Simulation summary

r2SCAN-D4/SMD//B3LYP-D4 predicts that Ge–O bond cleavage in Ge(OH)3-OSi(OH)3 (a cluster model of SiGe oxide) by H3PO4 in aqueous solution (3 further explicit waters, etchant at 1 mol/L, an alternative to the lowest path found, associative path) (remark: this method missed its lab check) has a Gibbs energy barrier at 25 °C (largest rise from the reactants or any minimum reached first) of 32.3 kJ/mol.